DFT results

Crystal & Symmetry & Case & Functional & Result \\
\hline
LaYAl2O6 & I-42m & -1.2% uniaxial strain along [100] & DFT (LDA) & hole effective mass mh* harmonically averaged over directions 0.989 m_e \\
NbPtSe2Te2 & P2/m & - & rev-vdW-DF2 & average volume per atom 25.2 Å^3/atom \\